DFT results

(11-20) AlAg3 surface [R-3m], 4.3 Å film by DFT-r2SCAN => electronic density of states near the Fermi level (within about 0.2 eV) 0.433 states/eV per atom
Pt2Co5 [C2/m] by HSEsol => electronic density of states near the Fermi level (within about 0.2 eV) 0.351 states/eV per atom, spin polarization P close to the Fermi level -38.51 %, highest spin moment of any atom 2.145 μB
(11-20) GaZnAu6Ba2 surface [R-3m], 10.3 Å film by DFT-r2SCAN (remark: doubtful) => electronic density of states near the Fermi level (within about 0.2 eV) 0.386 states/eV per atom
(10-10) PdGdSb surface [P6_3mc], 15.8 Å film by DFT-r2SCAN => electronic density of states near the Fermi level (within about 0.2 eV) 0.197 states/eV per atom, spin polarization P close to the Fermi level 70.22 %, highest spin moment of any atom 7.109 μB
(100) Ti4N3 surface [I4/mmm], 10.4 Å film by DFT-PBEsol => electronic density of states near the Fermi level (within about 0.2 eV) 0.589 states/eV per atom
Ta5Ru6Ni [Immm], (001) surface, 6.4 Å film by DFT-HSE06 (remark: doubtful) => electronic density of states near the Fermi level (within about 0.2 eV) 0.587 states/eV per atom
(010) Pd3HfSc2Ge3 surface [Amm2], 17.4 Å film by r²SCAN+D3(BJ) => electronic density of states near the Fermi level (within about 0.2 eV) 0.526 states/eV per atom
RhMg2, thin (110)-oriented layer, about 11 Å thick, with In for the outermost Mg by DFT-PBEsol => electronic density of states near the Fermi level (within about 0.2 eV) 0.508 states/eV per atom